Calculated properties

* reaction C2H2* → 2 CH* on Ru/Si-terminated CsCl-type RuSi(110) precovered with 14.4 Si per nm², 0.97 nm² cell: rev-vdW-DF2 (remark: the barrier may be too high, as the path starts above the reactants' lowest state; the surface itself rearranges) C–C distance at the transition state (breaking bond) 2.54 angstrom, magnitude of the imaginary frequency at the transition state in the rigid-slab approximation 320 cm⁻¹, net charge on the adsorbate at the saddle point (Bader partitioning) -3.07 e, ZPVE correction to the forward barrier height -0.08 eV
* ring cleavage of surface-bound cyclo[CCHCHCHCCHCHCH] to give the open-chain species CHCHCCHCHCHCCH* on Rh(100): rev-vdW-DF2 C–C distance at the transition state (breaking bond) 1.92 angstrom, magnitude of the imaginary frequency at the transition state in the rigid-slab approximation 565 cm⁻¹, net charge on the adsorbate at the saddle point (Bader partitioning) -0.64 e, ZPVE correction to the forward barrier height -0.08 eV
* reaction cyclo[C(CH)CCHCHCH]* → cyclo[CCCHCHCH]* + CH* on Si-terminated ZrSi2(021) (axes c < a < b): rev-vdW-DF2 (remark: a much lower path may exist) C–C distance at the transition state (breaking bond) 2.01 angstrom, magnitude of the imaginary frequency at the transition state in the rigid-slab approximation 279 cm⁻¹, net charge on the adsorbate at the saddle point (Bader partitioning) -2.64 e, ZPVE correction to the forward barrier height -0.11 eV
* dissociation step *CHCHCCHCO → *CHCHCCH + *CO on the (100) facet of Ir: rev-vdW-DF2 C–C distance at the transition state (breaking bond) 1.85 angstrom, magnitude of the imaginary frequency at the transition state in the rigid-slab approximation 391 cm⁻¹, net charge on the adsorbate at the saddle point (Bader partitioning) -0.76 e, ZPVE correction to the forward barrier height -0.05 eV
* the reaction cyclo[C(CH)CHCHCHCH]* → cyclo[CCHCHCHCH]* + CH* on Si-terminated HfSi(210) (axes b < c < a): rev-vdW-DF2 C–C distance at the transition state (breaking bond) 2.00 angstrom, magnitude of the imaginary frequency at the transition state in the rigid-slab approximation 491 cm⁻¹, net charge on the adsorbate at the saddle point (Bader partitioning) -2.04 e, ZPVE correction to the forward barrier height -0.10 eV
* surface reaction C2H5_ads → CH3_ads + CH2_ads at the Co/Si-terminated (110) surface of CoSi2: rev-vdW-DF2 C–C distance at the transition state (breaking bond) 2.07 angstrom, magnitude of the imaginary frequency at the transition state in the rigid-slab approximation 485 cm⁻¹, net charge on the adsorbate at the saddle point (Bader partitioning) -0.76 e, ZPVE correction to the forward barrier height -0.09 eV